## tetragonal BaTiO3(110)/rhombohedral B(11-20), coincidence cell 2
r2SCAN+rVV10 with HSE06 band edges results
valence band offset of BaTiO3 with respect to B: -3.74 eV
conduction band offset of BaTiO3 with respect to B: -2.51 eV

## R-3m LiCoO2(10-14) on I-4 Cu2ZnSnS4(100)
r2SCAN+rVV10 with HSE06 band edges results
valence band offset of LiCoO2 with respect to Cu2ZnSnS4: -0.987 eV
conduction band offset of LiCoO2 with respect to Cu2ZnSnS4: 1.94 eV

## tetragonal Ca2ZnN2(001)/rhombohedral Ga2O3(0001)
r2SCAN+rVV10 with HSE06 band edges results
valence band offset of Ca2ZnN2 with respect to Ga2O3: 4.15 eV
conduction band offset of Ca2ZnN2 with respect to Ga2O3: 1.11 eV

## cubic NaBr(100)/cubic RbGeI3(100)
r2SCAN+rVV10 with HSE06 band edges results
valence band offset of NaBr with respect to RbGeI3: -2.36 eV
conduction band offset of NaBr with respect to RbGeI3: 2.62 eV